{"formula": "Ni3PdGe4", "sg": "Pm, No. 6", "case": "+1% uniaxial strain parallel to [010]", "xc": "DFT-PBE", "density of states within about 0.2 eV of the Fermi energy [states/eV per atom]": 0.341, "E(ε) − E(0) [meV/atom]": 0.437, "axial stress under uniaxial loading (tensile positive) [GPa]": 0.948}
{"formula": "Ta2Co3Si4", "sg": "P-3m1, No. 164", "xc": "revPBE", "density of states within about 0.2 eV of the Fermi energy [states/eV per atom]": 0.443}
{"formula": "Mo2Zr3N5", "sg": "R-3m, No. 166", "case": "(0001) in-plane biaxial strain of -1%", "xc": "DFT-PBEsol", "density of states within about 0.2 eV of the Fermi energy [states/eV per atom]": 0.467, "E(ε) − E(0) [meV/atom]": 3.038, "average in-plane stress (tensile positive) [GPa]": -4.260}
{"formula": "TiIrO4", "sg": "Cmmm", "xc": "DFT-PBE", "density of states within about 0.2 eV of the Fermi energy [states/eV per atom]": 0.376}
{"formula": "W3V2N5", "sg": "P-6m2, No. 187", "case": "+2.4% uniaxial strain parallel to [0001]", "xc": "DFT-r2SCAN", "density of states within about 0.2 eV of the Fermi energy [states/eV per atom]": 0.356}
{"formula": "rock-salt SnSb", "sg": "Fm-3m", "case": "+2.4% biaxial strain in the (001) plane", "xc": "LDA (VWN)", "density of states within about 0.2 eV of the Fermi energy [states/eV per atom]": 0.491, "average Fermi velocity [10⁵ m/s]": 12.76}
{"formula": "NiFe2", "sg": "Cmme, No. 67", "xc": "DFT-PBEsol", "density of states within about 0.2 eV of the Fermi energy [states/eV per atom]": 1.048, "spin polarization near the Fermi level [%]": -6.58, "maximum site-projected spin moment [μ_B]": 2.460}
{"formula": "AlRhCo2", "sg": "Immm, No. 71", "xc": "DFT-PBE", "density of states within about 0.2 eV of the Fermi energy [states/eV per atom]": 0.962, "average Fermi velocity [10⁵ m/s]": 2.558, "spin polarization near the Fermi level [%]": -63.59, "maximum site-projected spin moment [μ_B]": 1.648}
{"formula": "ZnMgTe2", "sg": "R-3m, No. 166", "xc": "DFT-PBEsol", "remark": "doubtful", "density of states within about 0.2 eV of the Fermi energy [states/eV per atom]": 0.279}
{"formula": "InAlPSb", "sg": "P3m1", "case": "-2.4% biaxial strain in the (10-10) plane", "xc": "DFT-PBE", "density of states within about 0.2 eV of the Fermi energy [states/eV per atom]": 0.079, "E(ε) − E(0) [meV/atom]": 10.29, "average in-plane stress (tensile positive) [GPa]": -2.510}
{"formula": "orthorhombic PtGe", "case": "+2% uniaxial strain parallel to [010]", "xc": "DFT-PBE", "density of states within about 0.2 eV of the Fermi energy [states/eV per atom]": 0.284, "E(ε) − E(0) [meV/atom]": 2.377, "axial stress under uniaxial loading (tensile positive) [GPa]": 2.078}
{"formula": "AlVGe2", "sg": "R3m", "case": "at 10 GPa", "xc": "DFT-PBEsol", "remark": "doubtful", "density of states within about 0.2 eV of the Fermi energy [states/eV per atom]": 0.644}
{"formula": "half-Heusler ZnNiSb", "xc": "DFT-r2SCAN", "density of states within about 0.2 eV of the Fermi energy [states/eV per atom]": 0.353, "average Fermi velocity [10⁵ m/s]": 8.964}
{"formula": "AlAgO2", "sg": "I4mm, No. 107", "case": "P = 8 GPa", "xc": "rev-vdW-DF2+U", "density of states within about 0.2 eV of the Fermi energy [states/eV per atom]": 0.221, "average Fermi velocity [10⁵ m/s]": 3.366}
{"formula": "Pt3Se4S2", "sg": "R3, No. 146", "case": "(0001) in-plane biaxial strain of +1%", "xc": "rev-vdW-DF2", "remark": "doubtful", "density of states within about 0.2 eV of the Fermi energy [states/eV per atom]": 0.168}
{"formula": "Nb4Cr2C3", "sg": "P-3m1, No. 164", "case": "in the unit cell of Ta2Nb4C3", "xc": "DFT-PBEsol", "remark": "doubtful", "density of states within about 0.2 eV of the Fermi energy [states/eV per atom]": 0.704}